First-principles data

Q: What does B3LYP-D4/C-PCM with 12 explicit outer waters give for [Rh(NH₃)₆]3+ (solvent: water) (singlet state, octahedral geometry)?
A: The mean bond length from Rh to ammonia is 2.087 Å, the number of hydrogen bonds donated to the outer waters is 11 and the number of hydrogen bonds accepted from the outer waters is 0.00.